- gas-phase reaction GeCl2(NH2)2 → GeCl(NH2)2 + Cl: a collision-limit estimate on r2SCAN-D4//PBE0-D3(BJ) (remark: not checked against measurements) log10 of an upper bound on the high-pressure rate constant in s⁻¹ at 200 °C -25.7, log10 of an upper bound on the high-pressure rate constant in s⁻¹ at 300 °C -18.2, log10 of an upper bound on the high-pressure rate constant in s⁻¹ at 400 °C -12.9